Simulation summary

compound	space group	case	method	remark	electron affinity (EA) [eV]
SnPtS2Se2	Pm	2D sheet, 3 ML	HSE	doubtful	5.24